Calculations on perovskite CaTiO3 with 2 substitutional Gd_Ca and 1 V_Ca in 8 formula units (lowest arrangement found, stress-free, space group Pm) with r2SCAN+rVV10 (remark: not checked against measurements) yield a ⟨Gd–X⟩ bond length of 2.405 Å, a length of the shortest bond to any gadolinium atom of 2.292 Å, an effective coordination number (ECN) of gadolinium of 7.8, a greatest distance of any Gd atom from its ideal site of 0.34 Å, a ⟨Ca–X⟩ bond length of 2.455 Å and a length of the shortest bond to any calcium atom of 2.290 Å.